Simulation summary

[PET-OMat-S (machine-learned potential)] Zn3SeTe2(010) (space group Cc), 6.3 Å thin film: surface formation energy = 0.27 J m⁻²
[MACE-MPA-0 (machine-learned potential)] CrPtNi3(010) (space group C2/m), 3.6 Å thin film: surface formation energy = 2.16 J m⁻²
[HSE12s] Pd5Zn2Si(100) (space group Pbam), 8.1 Å thin film (remark: doubtful: it includes the strain energy of another functional's geometry): surface formation energy = 1.33 J m⁻²
[r2SCAN meta-GGA] HfTi4MoN6(100) (space group C2/m), 13.6 Å thin film: surface formation energy = 2.63 J m⁻²
[PBEsol+SOC] B3 AlAs(110), 8.0 Å thin film (remark: doubtful: it includes the strain energy of another functional's geometry): surface formation energy = 0.81 J m⁻²
[HSE06 hybrid DFT] La3Ga2Ge4 (space group C2/m), (010) surface, 8.5 Å film (remark: doubtful: it includes the strain energy of another functional's geometry): surface formation energy = 0.75 J m⁻²
[GGA-PBEsol] Pt8In(001) (space group I4/mmm), 5.9 Å thin film: surface formation energy = 2.06 J m⁻²
[HSE12s] UCu2As2 (space group P-3m1), (11-20) surface, 4.0 Å film (remark: doubtful: it includes the strain energy of another functional's geometry): surface formation energy = 0.83 J m⁻²
[PET-OMat-S (machine-learned potential)] Ti2AgAl3 (space group P3m1), (11-20) surface, 5.8 Å film: surface formation energy = 1.24 J m⁻²
[MACE-MPA-0 (machine-learned potential)] Mn4AlC2As(11-20) (space group P-6m2), 4.4 Å thin film: surface formation energy = 1.81 J m⁻²
[r2SCAN meta-GGA] ordered W0.5Mo0.5(111) (space group Fd-3m), 7.3 Å thin film: surface formation energy = 3.79 J m⁻²
[GGA-PBEsol] Cd3S2Te (space group Fdd2), (010) surface, 6.4 Å film: surface formation energy = 0.34 J m⁻²